Calculated properties

| formula | space group | case | functional | result |
|---|---|---|---|---|
| Al3ZnBa | I-4m2, #119 | (100) surface, d_slab = 6.7 Å | r²SCAN | surface formation energy 0.89 J/m^2 |
| SnTl2SrCl6 | R3, #146 | neutral antisite Sr on the Tl sublattice (Sr_{Tl}) (site 2 of 2), 30-atom host supercell | GGA-PBEsol | calculated widest gap in the density of states around E_F 1.864 eV; calculated highest occupied to lowest unoccupied eigenvalue gap 0.765 eV |